DFT results

S segregated to the Σ11 (113)[1-10] symmetric tilt GB in face-centred cubic Rh, interstitial, 8.35 solute atoms/nm² by PBEsol + Landauer transport (remark: the same calculation in r2SCAN missed its lab check on pure metals' clean boundaries; the solute changed the boundary's structure; may not be converged) → change in specific resistance relative to the clean grain boundary 0.316 fΩ m², ASR (area-specific resistance) 0.517 fΩ m², average probability of electron reflection 54.8 %, conductance per area from the Landauer formula 1.060 ×10¹⁵ S/m²
substitutional Al on Ni sites at the Σ3 (111)[1-10] STGB in CsCl-structured NiAl, segregant areal density 7.04 nm^-2 by r²SCAN + Landauer transport (remark: this method missed its lab check on pure metals' clean boundaries; may not be converged) → change in specific resistance relative to the clean grain boundary 0.744 fΩ m², ASR (area-specific resistance) 1.44 fΩ m², average probability of electron reflection 60.9 %, conductance per area from the Landauer formula 0.4219 ×10¹⁵ S/m²